First-principles data

r2SCAN+U run on Bi4MnFe3O12 (space group P1) finished: theoretical energy gap of the non-polar reference = 1.60 eV
r2SCAN+rVV10 run on YInS2 (space group R3m) finished: theoretical energy gap of the non-polar reference = 1.21 eV
DFT (r2SCAN) run on Ca3O2(SO4) (space group Cmc2_1) finished: theoretical energy gap of the non-polar reference = 3.50 eV
r2SCAN+U run on orthorhombic Li3CrF6 finished: theoretical energy gap of the non-polar reference = 4.18 eV